Computed values

| compound | symmetry | system | method | result |
|---|---|---|---|---|
| HgPtS2 | C2/m | - | HSE06 | computed band gap 2.40 eV |
| Hg₂Co | P4/mmm, no. 123 | - | r2SCAN | average volume per atom 20.1 Å3/atom |
| GaBa₃N₃ | P6₃/m, no. 176 | - | r2SCAN | formation energy -0.70 eV atom⁻¹ |
| Ba2CdH6 | Fm-3m | - | LDA | net magnetic moment μ 0.00 Bohr magnetons per atom |
| BiPoI | P3̄m1, no. 164 | - | r2SCAN+rVV10 | computed band gap 0.82 eV |
| YCaPS | P4/mmm, no. 123 | temperature: 300 | Boltzmann equation in PET-MAD, on a structure that the potential relaxed and DFT didn't | average κL at room temperature (MLIP, BTE) 12.20 W m⁻¹ K⁻¹; BTE-calculated κ_latt in the direction of easiest heat flow at room temperature (ML interatomic potential) 13.05 W m⁻¹ K⁻¹; min. principal κL (300 K, BTE, MLIP) 10.5 W m⁻¹ K⁻¹; ratio of κL along the most conductive direction to that along the least conductive at room temperature (Boltzmann transport, ML interatomic potential) 1.24; orientation-averaged phonon thermal conductivity at room temperature excluding phonon-isotope scattering (BTE with MLIP force constants) 12.43 W m⁻¹ K⁻¹; average phonon linewidth-to-frequency ratio at room temperature from the Boltzmann transport equation with a machine-learned interatomic potential 1.4 % |
| CdNb₃ | Pm3̄n, no. 223 | - | r2SCAN | formation energy 0.16 eV atom⁻¹ |
| rhombohedral TiBaO₃ | R3m, no. 160 | - | HSE06 | net magnetic moment μ 0.00 Bohr magnetons per atom |